Task: estimate the r²SCAN+U result for F₆KLiW (C2/c, No. 15).
Answer: ⟨V_Bader⟩(K) 20.4 Å3, ⟨V_Bader⟩(Li) 3.0 Å3, ⟨V_Bader⟩(W) 11.6 Å3 and ⟨V_Bader⟩(F) 16.3 Å3

Task: estimate the r²SCAN result for IrRh₂Zn₅ (I4/mmm, No. 139).
Answer: ⟨V_Bader⟩(Rh) 16.5 Å3, ⟨V_Bader⟩(Ir) 18.8 Å3 and ⟨V_Bader⟩(Zn) 11.1 Å3

Task: estimate the r²SCAN+U+rVV10 result for TlSnVI6 (P312).
Answer: ⟨V_Bader⟩(Tl) 32.8 Å3, ⟨V_Bader⟩(Sn) 21.8 Å3, ⟨V_Bader⟩(V) 13.0 Å3 and ⟨V_Bader⟩(I) 48.2 Å3

Task: estimate the r²SCAN result for Sb₂Sc₆W (P6̄2m, No. 189).
Answer: ⟨V_Bader⟩(Sc) 13.4 Å3, ⟨V_Bader⟩(W) 46.1 Å3 and ⟨V_Bader⟩(Sb) 40.0 Å3

Q: What does r²SCAN give for Cu₂MgSrZn₂ (P3̄m1, No. 164)?
A: The ⟨V_Bader⟩(Sr) is 21.0 Å3, the ⟨V_Bader⟩(Mg) is 6.1 Å3, the ⟨V_Bader⟩(Cu) is 22.3 Å3 and the ⟨V_Bader⟩(Zn) is 22.2 Å3.

Task: estimate the r²SCAN result for AgBPt₃ (C2/m, No. 12).
Answer: ⟨V_Bader⟩(Pt) 17.0 Å3, ⟨V_Bader⟩(Ag) 15.7 Å3 and ⟨V_Bader⟩(B) 5.8 Å3

Q: What does r²SCAN+rVV10 give for BrCsCu₂I₂ (P2₁/m, No. 11)?
A: The ⟨V_Bader⟩(Cs) is 39.2 Å3, the ⟨V_Bader⟩(Cu) is 14.9 Å3, the ⟨V_Bader⟩(I) is 46.0 Å3 and the ⟨V_Bader⟩(Br) is 31.4 Å3.

Task: estimate the r²SCAN result for C₂SY₄Zn (P6̄m2, No. 187).
Answer: ⟨V_Bader⟩(Y) 15.3 Å3, ⟨V_Bader⟩(Zn) 32.6 Å3, ⟨V_Bader⟩(C) 20.8 Å3 and ⟨V_Bader⟩(S) 26.6 Å3

Task: estimate the r²SCAN+U+rVV10 result for Cl₇Mo₂N (P1̄, No. 2).
Answer: ⟨V_Bader⟩(Mo) 11.8 Å3, ⟨V_Bader⟩(N) 15.4 Å3 and ⟨V_Bader⟩(Cl) 30.6 Å3

Q: What does r²SCAN+rVV10 give for Br₅Cs₆H (C2/m, No. 12)?
A: The ⟨V_Bader⟩(Cs) is 41.7 Å3, the ⟨V_Bader⟩(H) is 26.0 Å3 and the ⟨V_Bader⟩(Br) is 48.0 Å3.

Q: What does r²SCAN give for Ga₅GeRh₆ (Cmmm, No. 65)?
A: The ⟨V_Bader⟩(Rh) is 16.1 Å3, the ⟨V_Bader⟩(Ga) is 11.0 Å3 and the ⟨V_Bader⟩(Ge) is 12.3 Å3.

Q: What does r²SCAN give for CsLiTiS3 (Cmcm)?
A: The ⟨V_Bader⟩(Cs) is 34.7 Å3, the ⟨V_Bader⟩(Li) is 3.9 Å3, the ⟨V_Bader⟩(Ti) is 9.7 Å3 and the ⟨V_Bader⟩(S) is 32.1 Å3.

Q: What does r²SCAN+U give for BaI₆RbU (P3̄1c, No. 163)?
A: The ⟨V_Bader⟩(Rb) is 32.0 Å3, the ⟨V_Bader⟩(Ba) is 30.3 Å3, the ⟨V_Bader⟩(U) is 24.5 Å3 and the ⟨V_Bader⟩(I) is 59.9 Å3.

Task: estimate the r²SCAN+rVV10 result for C₁₆H₁₃N₃O₄S₂ (P1̄, No. 2).
Answer: ⟨V_Bader⟩(C) 10.1 Å3, ⟨V_Bader⟩(H) 6.2 Å3, ⟨V_Bader⟩(O) 19.3 Å3, ⟨V_Bader⟩(N) 14.4 Å3 and ⟨V_Bader⟩(S) 5.9 Å3

Q: What does r²SCAN give for AgK₂O₁₂P₄ (Cc, No. 9)?
A: The ⟨V_Bader⟩(K) is 20.4 Å3, the ⟨V_Bader⟩(Ag) is 15.8 Å3, the ⟨V_Bader⟩(P) is 3.0 Å3 and the ⟨V_Bader⟩(O) is 16.6 Å3.

Q: What does r²SCAN+rVV10 give for Bi₂BrISe₂ (P3m1, No. 156)?
A: The ⟨V_Bader⟩(Bi) is 24.2 Å3, the ⟨V_Bader⟩(Se) is 35.2 Å3, the ⟨V_Bader⟩(I) is 43.4 Å3 and the ⟨V_Bader⟩(Br) is 36.5 Å3.

Q: What does r²SCAN+rVV10 give for Br₂Rb₅Sb₂ (Cmce, No. 64)?
A: The ⟨V_Bader⟩(Rb) is 31.0 Å3, the ⟨V_Bader⟩(Sb) is 57.1 Å3 and the ⟨V_Bader⟩(Br) is 49.6 Å3.

Task: estimate the r²SCAN result for Ag₂AuBi (Cmcm, No. 63).
Answer: ⟨V_Bader⟩(Ag) 18.9 Å3, ⟨V_Bader⟩(Au) 21.3 Å3 and ⟨V_Bader⟩(Bi) 25.1 Å3

Q: What does r²SCAN give for Co₂PdTa₂ (P4/mbm, No. 127)?
A: The ⟨V_Bader⟩(Ta) is 13.3 Å3, the ⟨V_Bader⟩(Co) is 13.2 Å3 and the ⟨V_Bader⟩(Pd) is 17.6 Å3.

Task: estimate the r²SCAN result for AgCu₂Pt₃ (P3̄m1, No. 164).
Answer: ⟨V_Bader⟩(Pt) 16.7 Å3, ⟨V_Bader⟩(Cu) 10.9 Å3 and ⟨V_Bader⟩(Ag) 14.6 Å3

Task: estimate the r²SCAN result for Ge₃Rh₄SnSr₂ (P4̄m2, No. 115).
Answer: ⟨V_Bader⟩(Sr) 17.6 Å3, ⟨V_Bader⟩(Rh) 21.5 Å3, ⟨V_Bader⟩(Sn) 19.9 Å3 and ⟨V_Bader⟩(Ge) 18.0 Å3

Task: estimate the r²SCAN+rVV10 result for CsFHgI₂ (P2₁/m, No. 11).
Answer: ⟨V_Bader⟩(Cs) 38.1 Å3, ⟨V_Bader⟩(Hg) 24.1 Å3, ⟨V_Bader⟩(I) 49.0 Å3 and ⟨V_Bader⟩(F) 17.1 Å3

Q: What does r²SCAN+rVV10 give for Ca2ZnBi2 (Ibam)?
A: The ⟨V_Bader⟩(Ca) is 15.8 Å3, the ⟨V_Bader⟩(Zn) is 17.7 Å3 and the ⟨V_Bader⟩(Bi) is 49.0 Å3.

Q: What does r²SCAN give for O₁₄P₄Ru₂Tl (P1̄, No. 2)?
A: The ⟨V_Bader⟩(Tl) is 27.8 Å3, the ⟨V_Bader⟩(Ru) is 11.3 Å3, the ⟨V_Bader⟩(P) is 2.8 Å3 and the ⟨V_Bader⟩(O) is 14.6 Å3.